{"formula": "NiRh6Pt5", "sg": "Immm", "xc": "r2SCAN + SOC", "orbital moment μL of Ni for b-axis magnetisation [Bohr magnetons]": 0.029, "μ_orb of Ni (spins ∥ c) [Bohr magnetons]": 0.043}
{"formula": "K2AuCl4", "sg": "P4/mmm", "xc": "r2SCAN+rVV10", "unsigned quadrupole coupling constant (QCC) of Au [MHz]": 310, "highest-frequency Au NQR line [MHz]": 155}
{"formula": "SrPd2GeSb", "sg": "P4/nmm", "xc": "r2SCAN", "second-order elastic constant C44 [GPa]": 19.5}
{"formula": "Sc4FeRu", "sg": "P4/mmm", "xc": "r2SCAN + SOC", "magnetocrystalline anisotropy coefficient [MJ/m³]": 0.057, "anisotropy energy E_ani [meV per magnetic atom]": 0.042}
{"formula": "melt-quenched amorphous SrTiO3", "case": "oxygen monovacancy, mean of the individual site values", "xc": "HSE06", "remark": "this method missed its lab check; a learned potential made the glass; only 2 of 6 sites gave a value", "vertical trap level above the valence band edge for q = -1 → 0 [eV]": 3.19, "vertical trap depth below the conduction band edge for q = -1 → 0 [eV]": 1.71}
{"formula": "MgRu2O6", "sg": "P42/mnm", "case": "neutral Ru vacancy, Ru-rich", "xc": "r2SCAN", "remark": "ends as Mg on Ru's site, 3.6 Å from a vacancy of Mg", "defect formation enthalpy ΔHf [eV]": 6.80}
{"formula": "a-Si6Sb10S84 (at.%)", "xc": "HSE06", "remark": "a learned potential made the glass; the network and its density may be an artifact of the potential", "computed bandgap energy with band tails omitted [eV]": 2.952}
{"formula": "Ti2V2In", "sg": "I4/mmm", "xc": "r2SCAN", "remark": "The state that began with all its spins parallel has lost its moments, and lies 36 meV per spin above this order in r2SCAN, which is far more than parallel spins do in the model. So its spins don't follow the model, and none of these values can be relied on", "Curie–Weiss temperature [K]": 516}
{"formula": "KAuCO3", "sg": "Ibca", "xc": "r2SCAN", "unsigned quadrupole coupling constant (QCC) of Au [MHz]": 278, "highest-frequency Au NQR line [MHz]": 143, "electric field gradient (EFG) Vzz at carbon nuclei [×10²¹ V/m²]": 2.96}
{"formula": "PuSb", "sg": "P4/mmm", "xc": "r2SCAN+rVV10", "electric field gradient (EFG) Vzz at antimony nuclei [×10²¹ V/m²]": 31.7, "unsigned quadrupole coupling constant (QCC) of Sb [MHz]": 416, "highest-frequency Sb NQR line [MHz]": 125}
{"formula": "Ti3AlC2", "sg": "P63/mmc", "xc": "HSE06 + SOC", "S (undoped, τ ∝ 1/DOS, 300 K) [μV/K]": 6}
{"formula": "Ca2CrTaO6", "sg": "P21/c", "xc": "r2SCAN + SOC", "magnetocrystalline anisotropy coefficient [MJ/m³]": 0.0073, "anisotropy energy E_ani [meV per magnetic atom]": 0.0052}
{"formula": "Sr3WN4", "sg": "Pmn21", "case": "niobium incorporated on the tungsten sublattice, growth conditions most conducive to defect formation", "xc": "r2SCAN with HSE06 band edges", "energy of formation for net charge 0 with the electron chemical potential at the VBM [eV]": 1.53}
{"formula": "EuIrGe3", "sg": "I4mm", "xc": "r2SCAN", "electric field gradient (EFG) Vzz at iridium nuclei [×10²¹ V/m²]": -4.43, "asymmetry parameter of the electric field gradient at Ir": 0.03}
{"formula": "ScVPd6", "sg": "P4/mmm", "xc": "r2SCAN + SOC", "μ_orb of V (spins ∥ c) [Bohr magnetons]": -0.002, "mL(V) with spins along the a direction [Bohr magnetons]": 0.005}
{"formula": "La2IrPd3Ge4", "sg": "P-4m2", "case": "193Ir Mössbauer spectrum", "xc": "r2SCAN", "Mössbauer quadrupole splitting of iridium [mm/s]": -1.36, "electric field gradient (EFG) Vzz at iridium nuclei [×10²¹ V/m²]": -8.82, "asymmetry parameter of the electric field gradient at Ir": 0.00}
{"formula": "Mn4CoIrSi2", "sg": "P-4m2", "xc": "r2SCAN + SOC", "μ_orb of Co (spins ∥ c) [Bohr magnetons]": 0.032, "mL(Co) with spins along the a direction [Bohr magnetons]": 0.042}
{"formula": "ordered Na0.5Li1.5US3", "sg": "C2/m", "xc": "r2SCAN", "U–S nearest-neighbor distance [Å]": 2.56, "Li–S nearest-neighbor distance [Å]": 2.59, "Na–S nearest-neighbor distance [Å]": 2.81}
{"formula": "Mg6PtGa2", "sg": "P-62m", "xc": "r2SCAN", "electric field gradient (EFG) Vzz at platinum nuclei [×10²¹ V/m²]": 8.86, "asymmetry parameter of the electric field gradient at Pt": 0.00}
{"formula": "ordered Ba0.5Sr1.5Sn", "sg": "Pmc21", "xc": "r2SCAN + SOC", "remark": "The undoped crystal's own electrons and holes change the coefficient by 10 μV/K or more up to 10¹⁹ per cm³ at 600 K and up to 10²⁰ at 900 K, and the second set's often at heavier doping and lower temperature too. Those values, of which some even have their sign reversed, hang on the gap, and on giving electrons and holes the same relaxation time. r2SCAN usually makes a gap too narrow", "c-axis Seebeck coefficient αc (undoped, T = 900 K) [μV/K]": -85}
{"formula": "Ni2Pt5Cu2", "sg": "C2/m", "xc": "r2SCAN + SOC", "magnetocrystalline anisotropy coefficient [MJ/m³]": 0.15, "anisotropy energy E_ani [meV per magnetic atom]": 0.058}
{"formula": "LaCuSn", "sg": "P63/mmc", "xc": "r2SCAN + SOC", "remark": "The undoped crystal's own electrons and holes change the coefficient by 10 μV/K or more up to 10²⁰ per cm³ at 300 K, up to 10²¹ at 600 K and up to 10²¹ at 900 K, and the second set's often at heavier doping and lower temperature too. Those values, of which some even have their sign reversed, hang on the overlap, and on giving electrons and holes the same relaxation time. r2SCAN can close a real gap. HSE06 gives these bands no gap", "c-axis Seebeck coefficient αc (undoped, T = 600 K) [μV/K]": 4}
{"formula": "Mg2AuAlSe4", "sg": "I-42m", "case": "valence-band holes", "xc": "HSE06 + SOC", "maximum PF/τ at 300 K [×10¹⁰ W/(m K² s)]": 24, "maximum PF/τ at 600 K [×10¹⁰ W/(m K² s)]": 31, "maximum PF/τ at 900 K [×10¹⁰ W/(m K² s)]": 37}
{"formula": "SrIrIn4", "sg": "Pmma", "case": "electrons", "xc": "r2SCAN + SOC", "remark": "The undoped crystal's own electrons and holes change the coefficient by 10 μV/K or more up to 10²¹ per cm³ at 300 K, up to 10²¹ at 600 K and up to 10²¹ at 900 K, and the second set's often at heavier doping and lower temperature too. Those values, of which some even have their sign reversed, hang on the overlap, and on giving electrons and holes the same relaxation time", "Seebeck coefficient (1e+18 cm⁻³ doping, 600 K) [μV/K]": 5, "Seebeck coefficient (1e+19 cm⁻³ doping, 600 K) [μV/K]": 5, "Seebeck coefficient (1e+20 cm⁻³ doping, 600 K) [μV/K]": 5}
{"formula": "AgGeF6", "sg": "P-1", "xc": "r2SCAN", "Ag root mean square displacement (1D RMSD) at 0 K [Å]": 0.041, "Ge root mean square displacement (1D RMSD) at 0 K [Å]": 0.039, "F root mean square displacement (1D RMSD) at 0 K [Å]": 0.066}
{"formula": "cubic BeS(111)A deposited on cubic BAs(111)B, coincidence cell 4", "xc": "r2SCAN+rVV10 with dielectric-dependent hybrid r2SCAN band edges", "remark": "not checked against measurements", "conduction band discontinuity ΔEc (positive if higher in BeS) [eV]": 0.67}
{"formula": "BaRuIrGe2", "sg": "I-4m2", "xc": "r2SCAN", "unsigned quadrupole coupling constant (QCC) of Ru [MHz]": 35.2, "highest-frequency Ru NQR line [MHz]": 10.5, "electric field gradient (EFG) Vzz at iridium nuclei [×10²¹ V/m²]": 17.5, "asymmetry parameter of the electric field gradient at Ir": 0.00, "unsigned quadrupole coupling constant (QCC) of Ir [MHz]": 346, "highest-frequency Ir NQR line [MHz]": 173}
{"formula": "V3Ir/InAlAs2(110) interface", "xc": "r2SCAN with HSE06 band edges", "remark": "this method failed its lab check", "n-type Schottky barrier [eV]": 0.67, "p-type Schottky barrier [eV]": 0.69}
{"formula": "I41md TaP(001) on P4132 Mo3Al2C(100)", "xc": "r2SCAN+rVV10", "remark": "the work of separation and contact potential missed their lab checks", "ideal work of separation (W_sep) [J m⁻²]": 3.11, "contact potential difference [eV]": 0.13}
{"formula": "Ca2Ir2P", "sg": "C2/c", "xc": "r2SCAN", "electric field gradient (EFG) Vzz at iridium nuclei [×10²¹ V/m²]": -37.8, "asymmetry parameter of the electric field gradient at Ir": 0.89}
{"formula": "spinel Mg2SiO4", "case": "chlorine incorporated on the oxygen sublattice, growth conditions most conducive to defect formation", "xc": "r2SCAN with HSE06 band edges", "midgap formation energy [eV]": 2.53}
{"formula": "MnAl", "sg": "Pnma", "xc": "r2SCAN + SOC", "orbital moment μL of Mn for b-axis magnetisation [Bohr magnetons]": 0.016, "mL(Mn) with spins along the a direction [Bohr magnetons]": 0.014}